Computed values

Calculations on a neutral Ni-on-Pd antisite (next to 6 Ni and 6 Pd) in Pd3Ni2 (space group C2/c) (30-atom cell) with HSE06 hybrid DFT (remark: doubtful: the cells may be in different spin or electronic states, so their differences needn't come from the stated change) yield a D(E) averaged from about 0.4 eV below to about 0.4 eV above E$_{F}$ of 0.349 states/eV per atom, a spin polarisation in the vicinity of the Fermi level of -38.56 %, a cell spin magnetic moment of 18.18 μB and a largest atomic spin magnetic moment of 1.442 μB.

With TASK, we obtain for ScSe$_{5}$ (space group Cmcm) (remark: doubtful) a D(E) averaged from about 0.4 eV below to about 0.4 eV above E$_{F}$ of 0.333 states/eV per atom.

With HSE06 hybrid DFT, we obtain for Zn$_{\mathrm{Au}}$ (6-fold site) in Au$_{5}$La (space group P6/mmm) (3.33% Zn) a D(E) averaged from about 0.4 eV below to about 0.4 eV above E$_{F}$ of 0.448 states/eV per atom.

With TM, we obtain for Ca2Zn3Al (space group P63/mmc) a D(E) averaged from about 0.4 eV below to about 0.4 eV above E$_{F}$ of 0.394 states/eV per atom.

Calculations on Pb$_{\mathrm{Ge}}$ in Ru$_{7}$Zr$_{4}$Ge$_{6}$ (space group Im-3m) (1 in 12) with vdW-DF3-opt2 yield a D(E) averaged from about 0.4 eV below to about 0.4 eV above E$_{F}$ of 0.588 states/eV per atom.

Calculations on CdBa (space group Pmma) with HSE06 hybrid DFT yield a D(E) averaged from about 0.4 eV below to about 0.4 eV above E$_{F}$ of 0.770 states/eV per atom, a G$_{Hill}$ of 14.46 GPa, a Young's modulus (Voigt–Reuss–Hill average) of 34.67 GPa, an elastic constant C$_{11}$ of 34.23 GPa, an elastic constant C$_{12}$ of 11.64 GPa and an elastic constant C$_{44}$ of 17.06 GPa.

Calculations on a neutral Si interstitial in BaPd6Si4 (space group P-6m2) (33-atom cell) with HISS yield a D(E) averaged from about 0.4 eV below to about 0.4 eV above E$_{F}$ of 0.301 states/eV per atom.

Calculations on TiPtSi2 (space group Pmn21) with HSE06 hybrid DFT yield a D(E) averaged from about 0.4 eV below to about 0.4 eV above E$_{F}$ of 0.329 states/eV per atom.

Calculations on HfGe$_{2}$BiO$_{8}$ (space group I-4m2) with DFT (PBEsol) yield a D(E) averaged from about 0.4 eV below to about 0.4 eV above E$_{F}$ of 0.142 states/eV per atom, a G$_{Hill}$ of 70.03 GPa, a Young's modulus (Voigt–Reuss–Hill average) of 185.2 GPa, an elastic constant C$_{11}$ of 300.3 GPa, an elastic constant C$_{12}$ of 64.47 GPa and an elastic constant C$_{13}$ of 122.0 GPa.

With HSE06 hybrid DFT, we obtain for Sn$_{\mathrm{S}}$ in Cu$_{3}$AsS$_{4}$ (space group P-43m) (1 in 16) a D(E) averaged from about 0.4 eV below to about 0.4 eV above E$_{F}$ of 0.117 states/eV per atom.

Calculations on AlPd$_{2}$Y (space group P6$_{3}$/mmc) with r2SCAN+rVV10 yield a D(E) averaged from about 0.4 eV below to about 0.4 eV above E$_{F}$ of 0.522 states/eV per atom.

Calculations on a neutral Sc vacancy (4-fold site) in Sc4BiS2 (space group P21/m) (28-atom cell) with HSE06 hybrid DFT yield a D(E) averaged from about 0.4 eV below to about 0.4 eV above E$_{F}$ of 0.414 states/eV per atom.

Calculations on AgPd$_{6}$Pt (space group P4/mmm) with MGGAC yield a D(E) averaged from about 0.4 eV below to about 0.4 eV above E$_{F}$ of 1.401 states/eV per atom.

Calculations on Cr2C (space group I4/mcm) with DFT (PBEsol) yield a D(E) averaged from about 0.4 eV below to about 0.4 eV above E$_{F}$ of 0.867 states/eV per atom.

Calculations on C14 Laves phase Co$_{2}$Nb with DFT (PBEsol) yield a D(E) averaged from about 0.4 eV below to about 0.4 eV above E$_{F}$ of 1.467 states/eV per atom, a spin polarisation in the vicinity of the Fermi level of -5.49 % and a largest atomic spin magnetic moment of 0.490 μB.

Calculations on a neutral Zn-on-Pd antisite in PdZn3 (space group I4/mmm) (36-atom cell) with DFT (PBEsol) yield a D(E) averaged from about 0.4 eV below to about 0.4 eV above E$_{F}$ of 0.205 states/eV per atom.

With rVV10, we obtain for Te substituting for Se (site 5 of 5) in Zr2Pt3S5Se5 (space group P3m1) (1 in 15) (remark: doubtful: the average over energy may be far from the value at the Fermi level itself, and can even change the other way) a D(E) averaged from about 0.4 eV below to about 0.4 eV above E$_{F}$ of 0.169 states/eV per atom.

With DFT (PBEsol), we obtain for Ni$_{3}$CuCo$_{6}$Ru$_{6}$ (space group Fmm2) a D(E) averaged from about 0.4 eV below to about 0.4 eV above E$_{F}$ of 1.288 states/eV per atom, a spin polarisation in the vicinity of the Fermi level of -12.30 %, a largest atomic spin magnetic moment of 1.432 μB and a formation energy referenced to the Pmm2 phases of Ru$_{3}$Co$_{3}$Cu$_{2}$ and Ru$_{3}$Co$_{3}$Ni$_{2}$ of 0.373 meV/atom.

With r2SCAN meta-GGA, we obtain for a neutral N interstitial in Hf3GaN (space group Cmcm) (30-atom cell) a D(E) averaged from about 0.4 eV below to about 0.4 eV above E$_{F}$ of 0.421 states/eV per atom.

With rev-vdW-DF2, we obtain for Pt$_{7}$Ti (space group C2/m) a D(E) averaged from about 0.4 eV below to about 0.4 eV above E$_{F}$ of 0.842 states/eV per atom.

Calculations on neutral V$_{\mathrm{Fe}}$ (site 2 of 6) in GaFe$_{14}$Ge (space group Cmmm) (32-atom cell) with r2SCAN+rVV10 yield a D(E) averaged from about 0.4 eV below to about 0.4 eV above E$_{F}$ of 0.597 states/eV per atom, a spin polarisation in the vicinity of the Fermi level of -41.67 %, a cell spin magnetic moment of 70.86 μB and a largest atomic spin magnetic moment of 2.952 μB.

With SG4, we obtain for In$_{3}$Zn$_{4}$La$_{2}$Mg (space group C222) a D(E) averaged from about 0.4 eV below to about 0.4 eV above E$_{F}$ of 0.403 states/eV per atom.

Calculations on BiAg$_{3}$O$_{4}$ (space group P-43n) with vdW-DF3-opt2 yield a D(E) averaged from about 0.4 eV below to about 0.4 eV above E$_{F}$ of 0.461 states/eV per atom.

With r2SCAN+D3(BJ)-ATM, we obtain for Ti$_{\mathrm{Ta}}$ in Rh$_{6}$VTa (space group P4/mmm) (1 in 4) a D(E) averaged from about 0.4 eV below to about 0.4 eV above E$_{F}$ of 0.606 states/eV per atom.